Computed values

formula	case	functional	remark	log10 of the net rate per site in s⁻¹ at 150 °C, for this reaction in the absence of competing ones	log10 of the net rate per site in s⁻¹ at 250 °C, for this reaction in the absence of competing ones	log10 of the net rate per site in s⁻¹ at 350 °C, for this reaction in the absence of competing ones
W(110)-(2×1)-O (0.5 ML, threefold hollow sites)	reaction Hf(NMe2)4 → C8H23HfN4* + H* (by C-H scission, on the surface's metal atoms; Hf(NMe2)4 = tetrakis(dimethylamido)hafnium) at a full inhibitor layer of butanethiol (bound by BuSH → C4H9S* + ½ H2; 5.3 per nm²), less one molecule per cell,, 1.70 nm² cell, gas at 10 Pa	transition-state theory on optB88-vdW//r²SCAN+rVV10	not checked against measurements; a product has no bond to the surface, and might desorb; assumes that the H is carried off; the reference layer relaxed to a lower form; with estimated vibrations	-22.0	-19.1	-17.2